[DD-r²SCANH] bridgmanite (MgSiO3): smallest vertical gap relative to the band gap E_g, both from DD-r2SCANH = 0.07 eV